## tetragonal Ca2Pt3CuAl4 (P-4m2, No. 115)
r²SCAN results
L* value: 87
CIELAB a* (+ red, − green): 1
b* (CIELAB color): 3
chroma (C*ab): 4